When the nickel iron oxide Ni<sub>3</sub>Fe<sub>3</sub>O<sub>8</sub> (R-3m, rhombohedral) is calculated with r2SCAN, the largest atomic moment is 3.75 μB, the magnetisation is 0.00 T, the size of the spin polarisation at Fermi level is 100 % and the lead of parallel spins over the best other order is -248 meV per magnetic atom.
When the calcium magnesium copper arsenide CaMgCu<sub>2</sub>As<sub>2</sub> (R-3m, rhombohedral) is calculated with HSE06, the computed least direct gap is 0.90 eV.
When BaP<sub>2</sub>N<sub>4</sub> (Ima2, orthorhombic) is calculated with PBE, the volume is 14 Å³/atom.
When Ca<sub>3</sub>HgTl intermetallic (Pmc2<sub>1</sub>, orthorhombic) (compare: mixture) is calculated with PBEsol against the same mixture, the energy in PBEsol above the mixture of its competing phases is 25 meV per atom.
We ran r2SCAN+rVV10 on the thallium lead tin fluoride Tl<sub>2</sub>PbSnF<sub>6</sub> (P1, triclinic) and found that its shear modulus is 9 GPa.
We ran r2SCAN on PtGaAl (I4/mmm) and found that its density is 9.31 g/cm³, its cohesive energy is 4.73 eV/atom and its states at Fermi level is 0.33 per eV per atom.
When the potassium nickel oxide K<sub>2</sub>NiO<sub>2</sub> (Immm, orthorhombic) is calculated with r2SCAN+rVV10, the magnetic moment is 0.0 μB/atom.
We ran r2SCAN on the rubidium lithium aluminum fluoride Rb<sub>2</sub>LiAlF<sub>6</sub> (Fm-3m, cubic) and found that its Debye mean of the sound speeds is 2.14 km/s, its highest sound speed in any direction is 5.23 km/s, its lowest sound speed in any direction is 0.97 km/s, its acoustic impedance of a polycrystal is 17.5 MRayl and its least lattice thermal conductivity at 300 K by Cahill's model is 0.79 W/(m K).
When the manganese oxide Mn<sub>2</sub>O<sub>3</sub> (R-3, rhombohedral) is calculated with PBE, the density is 5.20 g/cm³, the energy above competing phases is 25 meV/atom and the cohesive energy is 5.06 eV/atom. As measured, Mn2O3 (bixbyite, Ia-3) has a density of 5.027 g/cm³ (X-ray density from cell volume, diffraction). As measured, Mn2O3 (phase not stated) has a cohesive energy of 4.76 eV per atom.
When Rb3CrO3 (P63/mcm) is calculated with r2SCAN, the formation energy is -1.7 eV/atom.
We ran r2SCAN+rVV10 on Rb2NaAu3Bi2 (P2/m) and found that its shear modulus is 10 GPa and its Young's modulus is 27 GPa.
When HfTlO<sub>2</sub>F (Pnma, orthorhombic) is calculated with HSE06, the computed least direct gap is 2.79 eV.
When the cesium thorium chloride Cs<sub>7</sub>Th<sub>6</sub>Cl<sub>31</sub> (R-3, rhombohedral) is calculated with r2SCAN+rVV10, the computed band gap is 3.6 eV.
We ran r2SCAN+U on the cesium vanadium oxide Cs<sub>3</sub>V<sub>7</sub>O<sub>16</sub> (Cm, monoclinic) and found that its density is 3.36 g/cm³.
We ran r2SCAN+rVV10 on the silver vanadium sulfide Ag<sub>3</sub>VS<sub>4</sub> (Pmn2<sub>1</sub>, orthorhombic) and found that its formation energy is -0.5 eV/atom.
When AcPtAl intermetallic (P4/nmm, tetragonal) (compare: elements) is calculated with LDA, the volume in LDA is 22.29 Å³ per atom and the formation energy in LDA is -0.959 eV per atom.
When MoNiSrBaO<sub>6</sub> (F-43m, cubic) is calculated with r2SCAN, the computed band gap is 2.2 eV.
We ran r2SCAN on Hf<sub>8</sub>Fe<sub>11</sub>Co<sub>4</sub>Zn intermetallic (C2/m, monoclinic) and found that its volume is 14 Å³/atom.
We ran r2SCAN on Sc<sub>3</sub>B<sub>5</sub>C (Amm2, orthorhombic) and found that its volume is 10 Å³/atom.
We ran r2SCAN+rVV10 on the copper protactinium oxide CuPaO<sub>4</sub> (P4/nmm, tetragonal) and found that its magnetic moment is 0.0 μB/atom.
We ran r2SCAN on GaBaSiH (P3m1, trigonal) and found that its density is 4.72 g/cm³ and its energy above competing phases is -10 meV/atom.
When K3Hg2Sc3O8 (P-1) is calculated with HSE06, the computed least direct gap is 3.73 eV.
When Ti<sub>2</sub>SiO<sub>5</sub> (I4<sub>1</sub>/amd, tetragonal) (gap: HSE06, wavelength: 589, thickness: 500) is calculated with an independent-particle absorption spectrum (r2SCAN+U, shifted to HSE06's gap), the computed height of the onset of absorption above the band gap is 0.25 eV, the spread of the onset of absorption between polarisations is 0.04 eV, the absorption coefficient at 589 nm is 0.00 per μm, the limiting solar efficiency of a film 500 nm thick is 9.7 %, the refractive index at 589 nm is 2.05 and the birefringence at 589 nm is 0.150.
When the manganese cobalt germanide MnCo<sub>2</sub>Ge<sub>2</sub> (I4/mmm, tetragonal) is calculated with PBE, the density is 7.34 g/cm³, the energy above competing phases is 252 meV/atom, the cohesive energy is 4.23 eV/atom and the states at Fermi level is 0.70 per eV per atom.
When the lead tin fluoride Pb<sub>2</sub>SnF<sub>6</sub> (Imm2, orthorhombic) is calculated with PBE, the density is 6.66 g/cm³, the energy above competing phases is 26 meV/atom and the cohesive energy is 4.09 eV/atom.
When Lu<sub>2</sub>Co<sub>15</sub>Cu<sub>2</sub> intermetallic (C2/m, monoclinic) is calculated with r2SCAN, the magnetic moment is 1.3 μB/atom.
When Rb3Mn2F9 (C2) is calculated with r2SCAN+U+rVV10, the formation energy is -2.9 eV/atom.
We ran r2SCAN on the lithium cobalt hydride Li<sub>3</sub>CoH<sub>6</sub> (R-3, rhombohedral) (non-spin-polarized) and found that its computed least direct gap is 2.46 eV.
We ran r2SCAN on the lithium calcium beryllium nitride Li<sub>2</sub>CaBeN<sub>2</sub> (P2<sub>1</sub>, monoclinic) and found that its magnetic moment is 0.0 μB/atom.
We ran r2SCAN+U on the cobalt scandium fluoride CoScF<sub>6</sub> (C2, monoclinic) and found that its volume is 13 Å³/atom.
We ran r2SCAN+U on the mercury vanadium fluoride Hg<sub>2</sub>VF<sub>6</sub> (Imma, orthorhombic) and found that its magnetic moment is 0.0 μB/atom.
We ran r2SCAN+rVV10 on the potassium gallium tin selenide KGaSn<sub>2</sub>Se<sub>6</sub> (P1, triclinic) and found that its magnetic moment is 0.0 μB/atom.